## vacuum-separated Hf$_{0.5}$Zr$_{0.5}$O$_2$ (100) slab containing 6 cation planes and constructed from the antipolar orthorhombic structure (space group Pbca), indices in the a, b, c = 10.0, 5.2, 5.1 Å setting, Hf/Zr alternating plane by plane, after adsorption of 2 H$_2$O per side per 27 Å² cell
HSE06 on r2SCAN+rVV10 geometries results
remark: not checked against measurements; sensitive to the arrangement of H; the k-mesh can miss a band edge
VBM depth below the mean vacuum level of the two faces: 8.07 eV
mean electron affinity of the two faces: 2.40 eV
calculated band gap E$_g$ (counting any surface states): 5.67 eV

## bare Si(100) in the p(2×2) buckled-dimer reconstruction, F atom (bonded to C; one of 6 alike) of intact adsorbed hexafluoroacetylacetone (enol), surface concentration Γ = 0.85 nm⁻²
r2SCAN ΔSCF on r2SCAN+rVV10 geometries results
remark: its lab check passed, but had no case like this
F 1s BE (vs. E$_{vac}$ of the adsorbate-free surface, one-point calibration to experiment): 693.07 eV

## ZrNi$_2$Si$_2$ [I4/mmm, no. 139], r2SCAN lattice parameters and atomic positions
r2SCAN+SOC + Boltzmann transport with a constant mean free path results
remark: the same calculation in r2SCAN missed its lab check
apparent Hall density at T = 295 K based on the magnitude of the average R$_H$: 8.66 ×10²² cm⁻³
Hall-effect mobility at 295 K per nm of carrier mean free path: 0.743 cm² V⁻¹ s⁻¹

## orthorhombic Hf0.5Zr0.5O2(100) on amorphous SiO2, Zr atom (bonded to 6 O at 2.04 to 2.36 Å; 2.1 Å from the defect's centre; 6.3 Å into the orthorhombic Hf0.5Zr0.5O2 from the interface) at an O vacancy (charge 0; 5.7 Å into the orthorhombic Hf0.5Zr0.5O2 from the interface) in a stack
HSE06 ΔSCF results
remark: atoms' shifts narrowly missed their lab check; one small model of the interface; the alloy is an ordered stand-in
Zr 3d core-level shift relative to the same atom in the defect-free structure: -1.07 eV

## β-Si3N4(0001) with 6.0 OH and 6.0 NH per nm², carrying the product of O-H* + Ru(tmm)(CO)3 → O-Ru(CO)3(tmm·H)*, H2 adsorbed, 1.50 nm² cell
transition-state theory on rev-vdW-DF2//r2SCAN+rVV10 results
remark: not checked against measurements; the slab has a lower form
log10 k$_{des}$ (k$_{des}$ in s⁻¹) for desorption of the intact molecule at 150 °C: 12.9
log10 k$_{des}$ (k$_{des}$ in s⁻¹) for desorption of the intact molecule at 250 °C: 12.9
log10 k$_{des}$ (k$_{des}$ in s⁻¹) for desorption of the intact molecule at 350 °C: 12.8
log10 k$_{des}$ (k$_{des}$ in s⁻¹) for desorption of the intact molecule at 450 °C: 12.8

## 4H-SiC, Co atom occupying a Si lattice site (Co$_{\mathrm{Si}}$), 4H polytype, charge -2, spin 3/2, on the hexagonal site of Si, about C3v symmetry, nucleus: Si with 4 C at 1.82 to 1.91 Å, 3.07 Å from the atom with the most spin, mean of 3 alike
PBEsol on HSE06 geometries results
remark: the isotropic part lacks core polarization
²⁹Si isotropic hyperfine coupling constant: -5.28 MHz
²⁹Si anisotropic HFCC A$_{aniso}$ (A∥ = A$_{iso}$ + 2A_aniso): -0.50 MHz

## the reaction Ti(CH3CH(CH3)O)3(NH3)* → Ti(CH3CH(CH3)OH)(CH3CH(CH3)O)2(NH2)* on N/Ti-terminated TiN(100)
r2SCAN+rVV10//rev-vdW-DF2 results
remark: this method puts whole depositions too far uphill
reaction energy E$_{rxn}$, non-interacting separate adsorbates: 0.48 eV

## reaction Ru(EtCp)2(g) + 5 H2(g) → Ru(s) + 7 C2H4(g)
ωB97M(2) with measured sublimation enthalpies results
remark: the same calculation in ωB97M-V missed its lab check
ΔH(298 K) of reaction: 3.26 eV

## HBr precursor or reactant on a fluorinated α-Al$_2$O$_3$(0001) surface with 15.3 bridging fluorine atoms per nm², not dissociated, surface concentration 0.73E14 cm-2
HSE06-D3//r2SCAN+rVV10 results
remark: not checked against measurements
adsorption energy E$_{ads}$ (negative = exothermic): -0.21 eV

## bare molybdenum(110), reaction AlEt3 → AlEt2* + Et* (AlEt3 = triethylaluminium) at a full inhibitor layer of butanethiol (bound by BuSH → C4H9S* + ½ H2; 5.9 per nm²), less one molecule per cell,, 1.54 nm² surface unit cell
rev-vdW-DF2//r2SCAN+rVV10 results
remark: not checked against measurements; the inhibitors move aside, over an unknown barrier; the top may be a constrained point on the way into the layer
transition-state level, with the zero of energy at the separated reactants: 2.95 eV
transition-state destabilization by the inhibitor (positive if raised), inhibited minus uninhibited surface at their respective best sites: 5.11 eV

## product complex of the gas-phase reaction Si(CH3)3(N(CH3)2) + HOSiH2OSiH2OH → Si(CH3)3(OSiH2OSiH2OH) + HN(CH3)2, singlet; path: proton relay through the neighboring OH; second reactant: a molecular model of a pair of neighbouring silanols; surface modeled: silica
r2SCAN-D4//ωB97X-D3(BJ) results
remark: not checked against measurements
ΔH(298 K) relative to separated reactants: -129.7 kJ/mol

## N_O defect in amorphous InGaZnO$_4$ with a low mass density of 5.53 g cm⁻³
HSE06 results
remark: a learned potential made the glass; not checked against measurements, and a related check on crystals missed; a single hole may be bound too weakly
site-to-site standard deviation of the +1/0 thermodynamic transition level: 0.56 eV
site-to-site standard deviation of the 0/-1 thermodynamic transition level: 0.27 eV
SD over sites of the (+1/0) CTL above the VBM: 0.59 eV
SD over sites of the (0/-1) CTL above the VBM: 0.29 eV

## pristine C54 TiSi$_2$(001), Si atom (in SiH3; bonded to 3 H, and to 2 Si and 2 Ti of the surface) of reacted Si2H6 (split into 2 × SiH3 (on Si and Ti)), surface concentration Γ = 0.64 nm⁻²
r2SCAN+rVV10 results
remark: the thin slab distorts; the surface is metastable, as it has a lower form; other products may be lower
minimum Si–H bond length: 1.48 Å
largest bond length d(Si–H): 1.71 Å
shortest bond length Si-Si (to the surface): 2.34 Å
longest bond length Si-Si (to the surface): 2.36 Å
shortest Si(adsorbate)–Ti(surface) bond length: 2.80 Å
longest Si–Ti(surf) bond length: 2.99 Å

## LaIrSi$_3$ [I4mm, no. 107], r2SCAN lattice parameters and atomic positions
r2SCAN+SOC + Boltzmann transport with a constant relaxation time results
remark: the same calculation in r2SCAN missed its lab check on Hall coefficients for a constant mean free path
weak-field ordinary Hall coefficient at 295 K with the magnetic field along the a axis: 0.000 ×10⁻¹⁰ m³/C
295 K low-field ordinary Hall coefficient (B along c, electrons negative, holes positive): 1.05 ×10⁻¹⁰ m³/C
direction-averaged ordinary low-field Hall coefficient R$_H$ at 295 K (negative for electrons): 0.350 ×10⁻¹⁰ m³/C

## ZrO$_2$:Zn (Pca2₁, 3.12% cation-site substitution, 1.56% of O sites vacant for charge balance), zero stress, single Zr$_{31}$ZnO$_{63}$ SQS, single domain, axis 1 ∥ long axis, axis 3 ∥ P (fluorite reference)
r2SCAN+rVV10 results
remark: not checked against measurements
piezoelectric tensor component d$_{33}$: -2.2 pm/V
piezoelectric tensor component d$_{31}$: -2.6 pm/V
piezoelectric tensor component d$_{32}$: -3.6 pm/V
piezoelectric tensor component d$_{15}$: -2.8 pm/V
piezoelectric tensor component d$_{24}$: 8.6 pm/V
effective piezoelectric coefficient d33,f of a clamped film along c: -4.11 pm/V

## the gas-phase ion-pair formation e⁻ + SnFCl3 → SnCl3⁺ + F⁻ + e⁻
r2SCAN-D4//ωB97X-D3(BJ) results
remark: not checked against measurements
thermodynamic threshold energy at 0 K: 10.02 eV